DFT results

r2SCAN run on magnesium zinc vanadium oxide Mg3ZnV2O8 in R-3m finished: net magnetic moment = 0.1 μB per atom
SOGGA run on Fe2GeLa2Si in P4mm finished: density of states within about 0.4 eV of the Fermi level = 0.931 states/eV per atom
HSE06 run on barium lanthanum sulfide BaLa5S8 in I-4, neutral vacancy on the La sublattice (VLa) (site 1 of 2), pure-element reservoirs, 28-atom supercell (remark: doubtful: it includes the strain energy of another functional's geometry) finished: formation energy = 4.4 eV
r2SCAN run on Pd4Ag3 in Immm finished: volume = 16 Å³ per atom
HSE06 run on Y-Zr-Ga compound YZr2Ga in Cmcm, (0 1 0) slab, 10.3 Å thick film finished: density of states within about 0.2 eV of the Fermi level = 0.897 states/eV per atom
HSE06 run on ScZr2InN in P4/mmm, neutral Sc-on-Zr antisite, 30-atom cell, from the pure elements (remark: doubtful: it includes the strain energy of another functional's geometry) finished: formation energy = -0.6 eV
r2SCAN run on CNP2V4 in P-3m1, neutral N-on-P antisite (N_P), pure-element reservoirs, 32-atom supercell finished: formation energy = 0.8 eV
HSE06 run on ytterbium nickel phosphide Yb2Ni12P7 in P-6 (remark: doubtful: the average over energy may be far from the value at the Fermi level itself, and can even change the other way) finished: density of states within about 0.4 eV of the Fermi level = 0.406 states/eV per atom
PBEsol run on VMo3Ru12 in Imm2 finished: density = 11.79 g/cm³, mean distance to the nearest neighbour = 2.646 Å, lattice constant a = 5.424 Å, lattice constant b = 8.586 Å, lattice constant c = 9.380 Å, mean distance from V to its 12 nearest neighbours = 2.671 Å
PET-MAD-S 1.6 (machine-learned potential) run on Zn4SSeTe2 in I-42m finished: shear modulus (Hill average) = 27.18 GPa, Young's modulus (Hill average) = 70.01 GPa, elastic constant C11 = 78.52 GPa, elastic constant C12 = 43.25 GPa, elastic constant C13 = 43.58 GPa, elastic constant C33 = 77.83 GPa
PBEsol run on hafnium zirconium sulfide HfZrS4, neutral vacancy on the Hf sublattice (VHf) in a sheet, pure-element reservoirs, 24-atom supercell finished: formation energy = 7.4 eV
r2SCAN run on W-Sn compound W3Sn in Pm-3n finished: volume = 17 Å³ per atom